We ran HSE06+D3(BJ)//r²SCAN+rVV10 on a 4-atom Au cluster on α-cristobalite SiO2(101) with 4.9 single silanols per nm² (lowest form found, unreacted with the surface) (remark: the same calculation in r2SCAN+rVV10 missed its lab check; may include a change of the surface itself) and found that its binding energy per atom relative to isolated adatoms (positive = bound) is 1.55 eV, its binding energy per atom relative to free atoms (positive = bound) is 1.89 eV and its ΔE of fission into supported clusters of size 2 and 2 is 0.86 eV.
We ran RPBE on Ti_6 cluster adsorbed on Cu(100) (lowest form found, unreacted with the surface) (remark: the same calculation in r2SCAN+rVV10 missed its lab check; a larger cell may hold a lower, longer shape; rests on an intact structure that is metastable against reacting with the surface) and found that its binding energy per atom relative to isolated adatoms (positive = bound) is 0.83 eV, its energy to remove one atom from the cluster as an isolated adatom is 0.96 eV, its per-atom energy with the bulk metal as zero is 0.90 eV, its binding energy per atom relative to free atoms (positive = bound) is 3.91 eV, its ΔE of fission into supported clusters of size 4 and 2 is 0.95 eV and its ΔE of fission into supported clusters of size 3 and 3 is 0.86 eV.
When a 5-atom Pt cluster on monolayer MoS2 (lowest form found, unreacted with the surface) is calculated with r²SCAN+rVV10 (remark: this method missed its lab check), the binding energy per atom relative to isolated adatoms (positive = bound) is 0.97 eV, the energy to remove one atom from the cluster as an isolated adatom is 1.16 eV, the per-atom energy with the bulk metal as zero is 2.04 eV, the binding energy per atom relative to free atoms (positive = bound) is 4.07 eV and the ΔE of fission into supported clusters of size 3 and 2 is 2.86 eV.
When an adsorbed gold cluster of 6 atoms on single-layer WS2 (lowest form found, unreacted with the surface) is calculated with r²SCAN+rVV10 (remark: this method missed its lab check), the binding energy per atom relative to isolated adatoms (positive = bound) is 1.52 eV, the energy to remove one atom from the cluster as an isolated adatom is 2.42 eV, the per-atom energy with the bulk metal as zero is 1.33 eV, the binding energy per atom relative to free atoms (positive = bound) is 2.49 eV, the ΔE of fission into supported clusters of size 4 and 2 is 1.81 eV and the ΔE of fission into supported clusters of size 3 and 3 is 2.79 eV.